r²SCAN run on LaLuO3 in Pnma (remark: without LO-TO splitting) finished: highest-frequency Γ mode without LO–TO splitting = 634 1/cm
GGA-PBEsol run on Ga3AlSbP3 in Pm (remark: without LO-TO splitting) finished: highest-frequency Γ mode without LO–TO splitting = 403 1/cm
HSE06 run on tetragonal MgAg2GeS4 in I-42m, No. 121 (remark: without LO-TO splitting) finished: highest-frequency Γ mode without LO–TO splitting = 380 1/cm
HSEsol run on L12 FePd3 in Pm-3m, No. 221 (remark: without LO-TO splitting) finished: highest-frequency Γ mode without LO–TO splitting = 229 1/cm
SevenNet-l3i5 (machine-learned potential) run on hexagonal AgSrCO3F in P-6m2, No. 187 (remark: without LO-TO splitting) finished: highest-frequency Γ mode without LO–TO splitting = 1350 1/cm
HSE06 run on tetragonal BaAg2O2 in I41/amd, No. 141 (remark: without LO-TO splitting) finished: highest-frequency Γ mode without LO–TO splitting = 518 1/cm
GGA-PBEsol run on cubic NaMgIrH6 in F-43m, No. 216 (remark: without LO-TO splitting) finished: highest-frequency Γ mode without LO–TO splitting = 2097 1/cm
r²SCAN run on 2-manganese tetraphosphide in P-1, No. 2, +2% biaxial strain in the (010) plane (remark: without LO-TO splitting) finished: highest-frequency Γ mode without LO–TO splitting = 503 1/cm
GGA-PBEsol run on monoclinic SrGeNb2O8 in C2/m, No. 12, -3% biaxial strain in the (001) plane (remark: without LO-TO splitting) finished: highest-frequency Γ mode without LO–TO splitting = 896 1/cm
GGA-PBEsol run on La2ZnCu in Amm2 (remark: without LO-TO splitting) finished: highest-frequency Γ mode without LO–TO splitting = 170 1/cm
LDA run on Rb2KTlBr4 in P2/m (remark: without LO-TO splitting) finished: highest-frequency Γ mode without LO–TO splitting = 130 1/cm
GGA-PBEsol run on trigonal MgCdSnS3 in P3m1, No. 156 (remark: without LO-TO splitting) finished: highest-frequency Γ mode without LO–TO splitting = 289 1/cm
GGA-PBEsol run on orthorhombic Ti3Au2NiInAl2 in Amm2, No. 38 (remark: without LO-TO splitting) finished: highest-frequency Γ mode without LO–TO splitting = 311 1/cm
HSE06 run on orthorhombic ScCdGaAl in Pmmm, No. 47, on the lattice of ScZnGaAl (remark: without LO-TO splitting) finished: highest-frequency Γ mode without LO–TO splitting = 330 1/cm
PET-OMAD-S (machine-learned potential) run on cubic Au7Zn in Fm-3m, No. 225 (remark: without LO-TO splitting) finished: highest-frequency Γ mode without LO–TO splitting = 160 1/cm
PET-MAD-S 1.6 (machine-learned potential) run on HfTa4NbC6 in P3m1 (remark: without LO-TO splitting) finished: highest-frequency Γ mode without LO–TO splitting = 651 1/cm
HSE06 run on cubic ZrIrAuIn in F-43m, No. 216 (remark: without LO-TO splitting) finished: highest-frequency Γ mode without LO–TO splitting = 169 1/cm
HISS run on Mn2CoGe in F-43m (remark: doubtful: the run may have ended in a false, metastable or unconverged electronic or spin state; without LO-TO splitting) finished: highest-frequency Γ mode without LO–TO splitting = 271 1/cm
r²SCAN run on tetragonal Ga2AlPAs2 in I-4m2, No. 119, -0.8% biaxial strain in the (001) plane (remark: without LO-TO splitting) finished: highest-frequency Γ mode without LO–TO splitting = 402 1/cm
GGA-PBEsol run on tetragonal MgNiO2 in I41/amd, No. 141, +2% biaxial strain in the (001) plane, other dimensions held (remark: not the ground state; without LO-TO splitting) finished: highest-frequency Γ mode without LO–TO splitting = 466 1/cm
HSE06 run on tetragonal LaAu2Ag2 in I4/mmm, No. 139 (remark: without LO-TO splitting) finished: highest-frequency Γ mode without LO–TO splitting = 141 1/cm
GGA-PBEsol run on rhombohedral CsRb2BiF6 in R3, No. 146 (remark: without LO-TO splitting) finished: highest-frequency Γ mode without LO–TO splitting = 416 1/cm
HSE06 run on Cu2CdGeS2Se2 in Fmm2, -2.4% biaxial strain in the (001) plane (remark: without LO-TO splitting) finished: highest-frequency Γ mode without LO–TO splitting = 368 1/cm
HSE06 run on cubic Ba2GaTaO6 in Fm-3m, No. 225 (remark: without LO-TO splitting) finished: highest-frequency Γ mode without LO–TO splitting = 807 1/cm
rVV10 run on rhombohedral indium zinc sulfide in R3m, No. 160, +1% biaxial strain in the (0001) plane (remark: without LO-TO splitting) finished: highest-frequency Γ mode without LO–TO splitting = 337 1/cm
PBE0 run on rhombohedral Ba4N2HCl in R-3m, No. 166 (remark: without LO-TO splitting) finished: highest-frequency Γ mode without LO–TO splitting = 737 1/cm
GGA-PBEsol run on cubic TiIrCoAl in F-43m, No. 216 (remark: without LO-TO splitting) finished: highest-frequency Γ mode without LO–TO splitting = 330 1/cm
GGA-PBEsol run on rhombohedral Sn2SeS3 in R-3m, No. 166 (remark: without LO-TO splitting) finished: highest-frequency Γ mode without LO–TO splitting = 307 1/cm
GGA-PBEsol run on antiperovskite Ca3SnO in Pm-3m, -3% uniaxial strain along [111] (remark: without LO-TO splitting) finished: highest-frequency Γ mode without LO–TO splitting = 315 1/cm
HSE06 run on ScCu2Ga in P4/mmm (remark: without LO-TO splitting) finished: highest-frequency Γ mode without LO–TO splitting = 229 1/cm
r²SCAN run on BaSrMgMoO6 in F-43m (remark: without LO-TO splitting) finished: highest-frequency Γ mode without LO–TO splitting = 808 1/cm
GGA-PBEsol run on rhombohedral GeSb2Se2Te2 in R-3m, No. 166, +2% biaxial strain in the (10-10) plane, other dimensions held (remark: without LO-TO splitting) finished: highest-frequency Γ mode without LO–TO splitting = 170 1/cm